Computed values

otherwise H-terminated Si(001)-2×1, band of the umbrella of SiH3 bonded to Ge (2 modes per cell) at the reacting site after the step Si2H6(g) → SiH3* + SiH3* (at neighbouring atoms of two dimers in one row (bare Ge and bare Ge)), 2.4 nm² cell; rev-vdW-DF2 (remark: the product may have lower forms); harmonic band position averaged over modes with intensities as weights: 835 cm^-1
amorphous SiO2 with 4.1 OH/nm², band of the Si-O stretch of OH bonded to Si (mixed with the bend of OH bonded to Si; one mode per cell) at the reacting site after the step O-H* + Si(nPr)Cl3 → O-Si(nPr)Cl2* + HCl, 1.5 nm² cell; r²SCAN+rVV10 (remark: such values missed their lab check in r2SCAN+rVV10; one small patch, and a learned potential made the glass; the product may have lower forms); harmonic normal-mode frequency: 905 cm^-1